Crystal, Case, Theory, Remark, S 2p core-level binding energy shift relative to substitutional S on the O site in charge state 0 [eV], S 2p initial-state CLS vs. S_O (q = 0) [eV], Final-state screening term in ΔEB(S 2p) relative to S_O(q = 0) [eV]
baddeleyite-type HfO2, "Si-S pair (Si_Hf–S_O), charge 0, on the O site with 4 Hf at 2.14 to 2.25 Å, atom: S with 1 Si at 2.20 Å, 3 Hf at 2.50 to 2.61 Å and 4 O at 2.66 to 2.84 Å, part of the defect", r2SCAN ΔSCF, "such values missed their lab check, which had only other elements", 0.65, 0.61, 0.04